Calculated properties

Calculations on K3NaNb4O12 (space group Im-3m) with r2SCAN+rVV10 yield a calculated smallest direct gap of 1.995 eV.

Calculations on BiO2SbSe (space group Cmmm) ((001)-plane biaxial strain: -2.25%) with HSE06 yield a calculated smallest direct gap of 1.556 eV.

Calculations on rhombohedral Sb2Te3 (space group R-3m) (+2.4% shear strain between [11-20] and [1-100]) with r2SCAN+D3(BJ) yield a calculated smallest direct gap of 0.193 eV.

With GW (G₀W₀@HSE06), we obtain for Pb5Se6Zn (space group C2/m) (+2% [001] uniaxial strain) a calculated smallest direct gap of 1.124 eV.